| Formula | Symmetry | Case | Method | Remark | Specific surface energy [J m-2] |
|---|---|---|---|---|---|
| Ag2SnS2Se (100) surface | Cmc21, no. 36 | t_film = 18.3 Å | r²SCAN+D3(BJ) | - | 0.33 |
| Ba2NF (10-10) surface | R-3m, no. 166 | t_film = 10.2 Å | LDA | doubtful: it includes the strain energy of another functional's geometry | 1.08 |
| double perovskite Y2CoMnO6 (010) surface | - | t_film = 8.3 Å | PBEsol | doubtful | 1.28 |
| PdAg5 (100) surface | Cmmm, no. 65 | t_film = 8.1 Å | vdW-DF2 | doubtful: it includes the strain energy of another functional's geometry | 0.63 |
| Fe2Co3Ge (10-10) surface | P-3m1, no. 164 | t_film = 13.8 Å | PET-OMat-S (machine-learned potential) | - | 2.22 |
| silver chloride (100) surface | P42/mnm, no. 136 | t_film = 14.1 Å | HSE12 | doubtful: it includes the strain energy of another functional's geometry | 0.14 |
| ScGeTaO6 (100) surface | P42nm, no. 102 | t_film = 4.6 Å | GAM | doubtful: it includes the strain energy of another functional's geometry | 0.70 |
| Mg2RhAu (110) surface | P4/mmm, no. 123 | t_film = 11.4 Å | MACE-MPA-0 (machine-learned potential) | - | 1.05 |
| AuAlS2 (010) surface | P2/c, no. 13 | t_film = 3.5 Å | PET-MAD-S 1.6 (machine-learned potential) | - | 0.12 |
| TlCdSb (010) surface | Pnma, no. 62 | t_film = 4.9 Å | PBEsol | - | 0.42 |
| D019 La3Al (0001) surface | - | t_film = 10.7 Å | r²SCAN | - | 0.85 |
| Sc2Cu2In (100) surface | P4/mbm, no. 127 | t_film = 10.7 Å | SCAN+rVV10 | doubtful: it includes the strain energy of another functional's geometry | 1.77 |
| ordered Mg0.5Cd0.5S (11-20) surface | R3m, no. 160 | t_film = 10.2 Å | r²SCAN | - | 0.56 |
| Pt2Cu (001) surface | I4/mmm, no. 139 | t_film = 5.6 Å | HSE06 | doubtful: it includes the strain energy of another functional's geometry | 2.01 |
| BaWN3 (010) surface | C2/m, no. 12 | t_film = 3.9 Å | r²SCAN | - | 0.76 |
| TaSiP | P4/nmm | (100) surface, 5.1 Å film | PET-OMat-S (machine-learned potential) | - | 2.04 |